Computed values

KAlO3 [P4mm] by DFT-HSE06 => near-Fermi-level density of states (DOS, window half-width ≈ 0.2 eV) 0.914 states/eV per atom
MoCu₂ [Fd-3m, cubic] by MS2 => near-Fermi-level density of states (DOS, window half-width ≈ 0.2 eV) 0.860 states/eV per atom
LaNi2Sn [R-3m] by DFT-PBEsol => near-Fermi-level density of states (DOS, window half-width ≈ 0.2 eV) 0.823 states/eV per atom, average Fermi velocity 3.666 10⁵ m/s, VRH shear modulus G 34.81 GPa, isotropic Young's modulus in the Voigt–Reuss–Hill (VRH) scheme 92.09 GPa, elastic modulus C11 163.9 GPa, elastic modulus C12 75.09 GPa
TiCoSi [P-62m, hexagonal], uniaxially strained by -1.2% along [11-20] by DFT-r2SCAN => near-Fermi-level density of states (DOS, window half-width ≈ 0.2 eV) 0.625 states/eV per atom, E_strain 1.495 meV atom⁻¹, uniaxial stress (+ tensile, − compressive) -3.373 GPa
ScTi₃Ag₄ [I4mm, tetragonal] by DFT-r2SCAN => near-Fermi-level density of states (DOS, window half-width ≈ 0.2 eV) 0.663 states/eV per atom
RuGe₂ [C2/m, monoclinic], uniaxially strained by -1% along [100] by DFT (LDA) => near-Fermi-level density of states (DOS, window half-width ≈ 0.2 eV) 0.266 states/eV per atom, E_strain 1.722 meV atom⁻¹, uniaxial stress (+ tensile, − compressive) -3.125 GPa
V4AgAlC2 [P-6m2] by WC => near-Fermi-level density of states (DOS, window half-width ≈ 0.2 eV) 0.549 states/eV per atom
RuIrGeSi [P4mm, tetragonal] by DFT-r2SCAN => near-Fermi-level density of states (DOS, window half-width ≈ 0.2 eV) 0.420 states/eV per atom, average Fermi velocity 5.450 10⁵ m/s, unscreened plasma energy averaged over polarisation directions 5.922 eV, basal-plane Drude plasma energy ħω_p 6.125 eV, ωp ∥ c 5.494 eV, ρ0λ averaged over transport directions 10.34 10⁻¹⁶ Ω m²
HgInSe [P-6m2, hexagonal], fixed HgAlSe cell by DFT (LDA) => near-Fermi-level density of states (DOS, window half-width ≈ 0.2 eV) 0.282 states/eV per atom
Nb2Ru [P-3m1], at 8 GPa by DFT-HSE06 => near-Fermi-level density of states (DOS, window half-width ≈ 0.2 eV) 0.315 states/eV per atom
TiCu₂Ga [P4/mmm, tetragonal] by WC => near-Fermi-level density of states (DOS, window half-width ≈ 0.2 eV) 0.985 states/eV per atom, average Fermi velocity 3.178 10⁵ m/s
Ti₃Mo₂Al [P4/mmm, tetragonal] by TPSS => near-Fermi-level density of states (DOS, window half-width ≈ 0.2 eV) 1.015 states/eV per atom
ZnLaSn [P4/nmm, tetragonal] by DFT-PBEsol => near-Fermi-level density of states (DOS, window half-width ≈ 0.2 eV) 0.536 states/eV per atom, VRH shear modulus G 29.03 GPa, isotropic Young's modulus in the Voigt–Reuss–Hill (VRH) scheme 75.62 GPa, elastic modulus C11 92.05 GPa, elastic modulus C12 39.71 GPa, elastic modulus C13 50.66 GPa
AlBAsSb [R3m, rhombohedral] by HSEsol (remark: doubtful: the cell's symmetry or starting geometry may have kept it from a lower structure) => near-Fermi-level density of states (DOS, window half-width ≈ 0.2 eV) 0.087 states/eV per atom
Mo₂GaC MAX phase [P6₃/mmc, hexagonal], under biaxial strain of -1% in the (0001) plane by TASK => near-Fermi-level density of states (DOS, window half-width ≈ 0.2 eV) 0.490 states/eV per atom
Ta₄VCN₄ [P3m1, trigonal] by LDA (VWN) => near-Fermi-level density of states (DOS, window half-width ≈ 0.2 eV) 0.366 states/eV per atom
TiSnS₃Te [P3m1, trigonal] by SCAN+rVV10 => near-Fermi-level density of states (DOS, window half-width ≈ 0.2 eV) 0.575 states/eV per atom
RhCu₃ [Pmmm, orthorhombic], fixed AuCu₃ cell by DFT-HSE06 (remark: doubtful: the cells may be in different spin or electronic states, so their differences needn't come from the stated change) => near-Fermi-level density of states (DOS, window half-width ≈ 0.2 eV) 0.351 states/eV per atom
CaLa₂Ir [R3m, rhombohedral], 4 GPa by DFT-PBEsol => near-Fermi-level density of states (DOS, window half-width ≈ 0.2 eV) 1.140 states/eV per atom, average Fermi velocity 2.652 10⁵ m/s
NbTiMo4 [Cmmm] by r2SCAN+rVV10 => near-Fermi-level density of states (DOS, window half-width ≈ 0.2 eV) 0.558 states/eV per atom
BaMgAl₃ [I-4m2, tetragonal], fixed BaMgGa₃ cell by DFT-HSE06 => near-Fermi-level density of states (DOS, window half-width ≈ 0.2 eV) 0.291 states/eV per atom
Sn₃S₂SeTe₃ [R3, rhombohedral] by rVV10 => near-Fermi-level density of states (DOS, window half-width ≈ 0.2 eV) 0.461 states/eV per atom, VRH shear modulus G 7.56 GPa, isotropic Young's modulus in the Voigt–Reuss–Hill (VRH) scheme 20.89 GPa, elastic modulus C11 53.66 GPa, elastic modulus C12 29.47 GPa, elastic modulus C13 24.13 GPa
MgAl₂Te₄ [I422, tetragonal] by DFT-PBEsol => near-Fermi-level density of states (DOS, window half-width ≈ 0.2 eV) 0.084 states/eV per atom
SrYAl₄ [F-43m, cubic], under biaxial strain of -0.5% in the (110) plane by DFT-PBEsol => near-Fermi-level density of states (DOS, window half-width ≈ 0.2 eV) 0.571 states/eV per atom, E_strain 0.465 meV atom⁻¹, mean in-plane normal stress in the tension-positive convention -0.749 GPa